We ran rev-vdW-DF2 on an ordered monolayer of the alcohol C8H18O (R-OH → RO* + ½ H2, R = octyl) on clean gold (111) surface (remark: this kind of calculation missed its lab check; without the herringbone reconstruction) and found that its grafting density giving the lowest per-molecule energy (of 3.92, 4.58 and 5.49) is 4.58 molecules/nm².
We ran BEEF-vdW on rev-vdW-DF2 geometries on an ordered monolayer of the alcohol C4H10O (R-OH → RO* + ½ H2, R = butyl) on clean nickel (111) surface (remark: this kind of calculation missed its lab check) and found that its grafting density giving the lowest per-molecule energy (of 3.85, 4.81 and 5.5) is 4.81 molecules/nm².
We ran optB88-vdW on rev-vdW-DF2 geometries on an ordered monolayer of the alkyne C8H6 (R-C≡CH → RCC* + ½ H2, R = phenyl) on clean copper (100) surface (remark: this kind of calculation missed its lab check) and found that its grafting density giving the lowest per-molecule energy (of 3.94, 4.51 and 5.26) is 3.94 molecules/nm².
When an ordered monolayer of the aminosilane C12H29NSi (O-H* + R-SiMe2(NMe2) → O-SiMe2R* + HNMe2, R = octyl) on hydroxylated rutile SnO2(110), with 4.7 terminal OH and 4.7 bridging OH per nm² is calculated with r²SCAN+rVV10 on rev-vdW-DF2 geometries (remark: this kind of calculation missed its lab check; sensitive to the slab's thickness), the preferred areal density based on per-molecule energy (2.33 versus 3.11) is 2.33 molecules/nm².
We ran r²SCAN+rVV10 on rev-vdW-DF2 geometries on an ordered monolayer of the amine C10H6F17N (R-NH2 → RNH2*, R = 1H,1H,2H,2H-perfluorodecyl) on bare Pt(111) (remark: this kind of calculation missed its lab check) and found that its grafting density giving the lowest per-molecule energy (of 2.5, 3 and 3.75) is 2.50 molecules/nm².
We ran optB88-vdW on rev-vdW-DF2 geometries on an ordered monolayer of the phosphonic acid C18H39O3P (R-PO(OH)2 → RPO3H* + ½ H2, R = octadecyl) on clean iridium (111) surface (remark: this kind of calculation missed its lab check; at one density or more, a proton has passed between the heads, so the equation gives their average form) and found that its grafting density giving the lowest per-molecule energy (of 3.93, 4.49 and 5.24) is 3.93 molecules/nm².
When an ordered monolayer of the phosphonic acid C6H2F5O3P (R-PO(OH)2 → RPO3H* + H*, R = pentafluorophenyl, H* on a surface anion) on bare GaN(10-10) is calculated with BEEF-vdW on rev-vdW-DF2 geometries (remark: this kind of calculation missed its lab check; at one density or more, protons moved, so the layer isn't quite the equation's product), the grafting density giving the lowest per-molecule energy (of 2.43, 3.04 and 4.06) is 3.04 molecules/nm².
We ran rev-vdW-DF2 on an ordered monolayer of the carboxylic acid C5H10O2 (R-COOH → RCOO* + ½ H2, R = butyl) on bare tetragonal W2N(001), of the β-Mo2N type (remark: this kind of calculation missed its lab check) and found that its preferred areal density based on per-molecule energy (3.64 versus 5.46) is 3.64 molecules/nm².
When an ordered monolayer of the phosphonic acid C10H6F17O3P (R-PO(OH)2 → RPO3H* + H*, R = 1H,1H,2H,2H-perfluorodecyl, H* on a surface anion) on bare α-Al2O3(1-102) is calculated with r²SCAN+rVV10 on rev-vdW-DF2 geometries (remark: this kind of calculation missed its lab check; at one density or more, protons moved, so the layer isn't quite the equation's product), the grafting density giving the lowest per-molecule energy (of 2.05, 2.74 and 3.08) is 3.08 molecules/nm².
We ran rev-vdW-DF2 on an ordered monolayer of the thiol C10H5F17S (R-SH → RS* + ½ H2, R = 1H,1H,2H,2H-perfluorodecyl) on bare WC(0001), ending in W (remark: this kind of calculation missed its lab check) and found that its grafting density giving the lowest per-molecule energy (of 2.28, 2.73 and 3.42) is 2.28 molecules/nm².
We ran optB88-vdW on rev-vdW-DF2 geometries on an ordered monolayer of the thiol C11H24OS (R-SH → RS* + ½ H2, R = 11-hydroxyundecyl) on bare NiAl(110) (remark: this kind of calculation missed its lab check) and found that its preferred areal density based on per-molecule energy (3.46 versus 4.33) is 4.33 molecules/nm².
When an ordered monolayer of the phosphonic acid C11H26NO3P (R-PO(OH)2 → RPO3H* + ½ H2, R = 11-aminoundecyl) on clean cobalt (0001) surface is calculated with BEEF-vdW on rev-vdW-DF2 geometries (remark: this kind of calculation missed its lab check), the grafting density giving the lowest per-molecule energy (of 3.17, 3.81 and 4.76) is 4.76 molecules/nm².
We ran optB88-vdW on rev-vdW-DF2 geometries on an ordered monolayer of the aminosilane C12H29NSi (O-H* + R-SiMe2(NMe2) → O-SiMe2R* + HNMe2, R = octyl) on 4H-polytype SiC(0001) with every topmost Si atom bearing one OH (remark: this kind of calculation missed its lab check; on the hexagonally stacked one of this polytype's two terraces) and found that its grafting density giving the lowest per-molecule energy (of 2.04, 2.44 and 3.05) is 2.04 molecules/nm².